Simulation summary

## V2Al3 (C2/m)
PBEsol results
electron-phonon resistivity at 300 K: 18 μΩ-cm

## NbTiGe (I4/mmm, No. 139)
PBEsol results
electron-phonon resistivity at 300 K: 24 μΩ-cm

## SrAu2 (Fd-3m), on the lattice of SrPd2
PBEsol results
remark: doubtful: two programs disagree under PBEsol
electron-phonon resistivity at 300 K: 21 μΩ-cm

## YCuPdIn (F4̄3m, No. 216), lattice fixed to that of YPtPdIn
PBEsol results
electron-phonon resistivity at 300 K: 42 μΩ-cm

## W₂Mo₂Ir₃Pt (Cmm2, No. 35)
PBEsol results
electron-phonon resistivity at 300 K: 11 μΩ-cm

## Ti₂VSn (P4/mmm, No. 123)
PBEsol results
electron-phonon resistivity at 300 K: 48 μΩ-cm

## TaW₂Ti (Pm, No. 6)
PBEsol results
electron-phonon resistivity at 300 K: 15 μΩ-cm

## Mg3CuAl3Si2 (P-62m)
PBEsol results
electron-phonon resistivity at 300 K: 16 μΩ-cm

## Zr₃Ti₃Sn₂Si (P6̄2m, No. 189)
PBEsol results
remark: doubtful
electron-phonon resistivity at 300 K: 48 μΩ-cm

## rock-salt ZrN (Fm-3m), +0.8% biaxial strain in the (110) plane
PBEsol results
electron-phonon resistivity at 300 K: 12 μΩ-cm
measured: unstrained ZrN (NaCl type, Fm-3m): resistivity 13.6 μΩ cm (298 K)

## IrGa2 (Immm)
r2SCAN results
remark: doubtful
electron-phonon resistivity at 300 K: 35 μΩ-cm

## TaTi2C3 (P4/nmm)
PBEsol results
electron-phonon resistivity at 300 K: 22 μΩ-cm